First-principles data

O occupying an interstitial site at an asymmetric Σ = 75 grain boundary (52.2°, boundary planes (3 -4 0) and (2 -11 10)) in CsCl-type RuAl, site ranked 1 of 127 by stability with a machine-learned interatomic potential (1 = most stable), 0.75 solute atoms/nm² by DFT (r2SCAN) => d_min(O-Al) 1.78 Å, Bader charge of the O solute -1.50 e, Voronoi volume of the O solute 11.8 Å³
CuAl2 [I4/mcm], Mo_Al-O_i pair, θ phase structure, 96-site supercell, 3.68 Å apart, sharing 1 host neighbour, O beside 4 Al by DFT (r2SCAN) => shortest O-Al interatomic distance 1.91 Å
Al [Fm-3m], Mn-O pair (Mn on Al's site and interstitial O), 108-site supercell, 3.41 Å apart, sharing 2 host neighbours, O beside 4 Al by DFT (r2SCAN) => shortest O-Al interatomic distance 1.85 Å
Ru2Al3 [I4/mmm], interstitial O, another low site, O next to 2 Al and 4 Ru, 1.54 Å from the nearest ideal Al site by DFT (r2SCAN) => shortest O-Al interatomic distance 1.84 Å, shortest O-Ru interatomic distance 2.20 Å
interstitial O at the Σ7 (321)[-111] symmetric tilt grain boundary in CsCl-type NiAl, 1.09 at/nm² of solute by DFT (r2SCAN) (remark: the solute changed the boundary's structure) => d_min(O-Al) 1.82 Å, d_min(O-Ni) 1.92 Å, Bader charge of the O solute -1.73 e, change in grain boundary normal expansion with respect to the clean boundary 0.13 Å
IrAl [Pm-3m], oxygen trapped by the iridium vacancy, O adjacent to 4 Al and 1 Ir by DFT (r2SCAN) (remark: the real crystal is probably full of vacancies, unlike this ideal one) => shortest O-Al interatomic distance 2.00 Å, shortest O-Ir interatomic distance 2.10 Å, off-center displacement of O from the vacancy at the nearest ideal Ir site 1.16 Å